magnesium iron oxide Mg6FeO8 (Fm-3m, #225)
functional: r2SCAN+U
theoretical density: 3.76 g/cm³
formation energy with respect to competing phases: 19 meV per atom

Nb6GeC3 (P21/m, #11)
functional: r2SCAN
theoretical density: 7.93 g/cm³
formation energy with respect to competing phases: 147 meV per atom
cohesion energy: 7.03 eV per atom
total density of states (TDOS) at E_F: 0.42 per eV per atom